First-principles data

* free-standing wz-AlN(10-10) (bulk space group P6_3mc, thickness of 6 cation layers), 3×2 cell, bare, 1 Ga_Al per 92 Å² cell, dopants in the middle layers: r2SCAN+rVV10 (remark: not checked against measurements) mean change on doping in the bond vectors of cation layer 1, counted from the surface, mean of both faces 0.00 Å, mean change on doping in the bond vectors of cation layer 2, counted from the surface, mean of both faces 0.01 Å, mean change on doping in the bond vectors of cation layer 3, counted from the surface, mean of both faces 0.01 Å